First-principles data

- hydrogen interstitial defect in a-In-Sn-O, In/Sn = 5/1, 155-atom sample no. 5, Fermi level at the conduction band minimum, against ½H2: DD-PBE0 (remark: a learned potential made the glass; not checked against measurements) ΔE$_{f}$ of the most stable configuration among the sites, q = +1 -1.42 eV, energy of formation at the most favourable site (charge -1, only the hydride included at -1) 1.29 eV, minimum formation energy across sites in the -1 charge state (O–H configuration with two electrons trapped nearby) 0.57 eV
- O-vacancy defect in a-In-Ga-Zn-O of metal composition In:Ga:Zn = 2:1:2 (atomic), 161-atom sample no. 1, Fermi level at the conduction band minimum, against ½O2: DFT-r2SCAN (remark: a learned potential made the glass; not checked against measurements) ΔE$_{f}$ of the most stable configuration among the sites, q = +2 1.17 eV
- interstitial H in a non-crystalline In-W-Zn mixed oxide (In:W:Zn = 3:1:2 by moles of metal), 155-atom sample no. 2, Fermi level at the conduction band minimum, against ½H2: HISS (remark: a learned potential made the glass; not checked against measurements; includes a lasting rearrangement of the glass) minimum formation energy across sites in the -1 charge state (O–H configuration with two electrons trapped nearby) -1.57 eV
- interstitial H in a non-crystalline In-Sn-Zn mixed oxide (In:Sn:Zn = 3:1:2 by moles of metal), 145-atom sample no. 6, Fermi level at the conduction band minimum, against ½H2: DFT-r2SCAN (remark: a learned potential made the glass; not checked against measurements; includes a lasting rearrangement of the glass) minimum formation energy across sites in the -1 charge state (O–H configuration with two electrons trapped nearby) 0.78 eV